Computed values

DFT (r2SCAN) run on non-crystalline InGaZnO₄, Zn atom (bonded to 4 O; 3.88 Å from the defect) at interstitial H (charge +1; as a hydroxyl; nearest metals Zn at 2.2 Å, Ga at 2.4 Å, In at 2.7 Å, Ga at 2.8 Å and In at 2.9 Å) (remark: not checked against measurements; a learned potential made the glass; without the cell's charged background, about 0.2 eV higher per unit of positive charge; with the core hole its sign may differ) finished: Zn 1s binding energy shift in the initial-state approximation, relative to the Zn mean in the pristine film = 0.21 eV, initial-state contribution to the Zn 1s binding energy shift, referenced to the same atom with no defect present = 0.07 eV
PBE0-D3(BJ)/SMD//B3LYP-D4 run on aqueous cleavage of the Si-N bond of SiF3-NHSiH3 (a cluster model of silicon nitride) by water (helped by acetic acid), 3 added explicit waters, c(etchant) = 1 mol/L, along the associative path (remark: this method missed its lab check; the change with temperature is unreliable; ωB97M-V's Si-N barriers are far below those from measured etch rates) finished: log10(k_Eyring/s⁻¹) per bond at 80 °C with 1 mol/L etchant = 7.4
PBE0-D3(BJ)//ωB97X-D3(BJ) run on gas-phase P(SiH₃)₂ fragmentation yielding P(SiH₃) and SiH₃ (remark: not checked against measurements) finished: BDE(0 K) = 2.90 eV
hybrid DFT (HSE06) run on 4H-silicon carbide [P6₃mc, no. 186], F dopant on a C site next to a missing Si atom, 4H polytype, charge -2, spin 1/2, on the hexagonal site of Si and the quasi-cubic site of C, about C1 symmetry, nucleus: C with 3 Si at 1.83 to 1.84 Å, with the most spin finished: ¹³C Fermi contact term a = 124 MHz, ¹³C anisotropic hyperfine parameter b (A∥ = a + 2b) = 61.2 MHz, N↑ − N↓ in the atom's Voronoi cell = 0.694 electrons, local s-channel spin population (PAW-sphere projection) = 0.029 electrons, N_p↑ − N_p↓ in the atom's PAW sphere = 0.348 electrons